gadolinium vanadium fluoride GdVF6 (Fm-3m, #225) by r2SCAN+U -> site moments (Gd) 6.84 μB, site moments (V) -1.54 μB
intermetallic La3Y2Mg (P4/mmm, #123) by DFT (r2SCAN) -> site moments (Mg) -0.07 μB
Cs3NaPu2I9 (C2/m) by r2SCAN+U -> site moments (Pu) 5.29 μB
barium actinium iridium oxide Ba3AcIr2O9 (P63/mmc, #194) by DFT (r2SCAN) -> site moments (Ir) 0.19 μB
C12H12Cl2CuN2O10 (P-1, #2) by r2SCAN+rVV10 -> site moments (Cu) 0.69 μB
intermetallic MgZr3Fe8 (R3m, #160) by DFT (r2SCAN) -> site moments (Mg) -0.18 μB
sodium magnesium neptunium bromide NaMgNpBr6 (P-31c, #163) by r2SCAN+rVV10 -> site moments (Np) 3.76 μB
francium copper americium chloride Fr2CuAmCl6 (Fm-3m, #225) by r2SCAN+rVV10 -> site moments (Cu) -0.21 μB, site moments (Am) 5.95 μB
Sr2Ca2MnFe3O12 (Pm) by r2SCAN+U -> site moments (Mn) 2.78 μB
LuFeBr (P-3m1) by r2SCAN+rVV10 -> site moments (Lu) -0.15 μB, site moments (Fe) 1.61 μB
intermetallic Sc2Pt3Al9 (C2/c, #15) by DFT (r2SCAN) -> site moments (Sc) 0.28 μB
intermetallic Ba2Cu3In (Fmmm, #69) by DFT (r2SCAN) -> site moments (In) 0.05 μB
actinium neptunium oxide Ac2NpO6 (Pnnm, #58) by r2SCAN+U -> site moments (Np) 1.02 μB
K2IrBr6 (potassium hexabromoiridate(IV)) (Fm-3m, #225) by r2SCAN+rVV10 -> site moments (Ir) 0.51 μB, site moments (Br) 0.05 μB
Mn2CrGeS6 (R3, #146) by DFT (r2SCAN) -> site moments (Cr) 2.70 μB, site moments (Ge) -0.06 μB
rubidium manganese plutonium chloride RbMn2PuCl8 (R32, #155) by r2SCAN+U+rVV10 -> site moments (Mn) 4.26 μB, site moments (Pu) 4.74 μB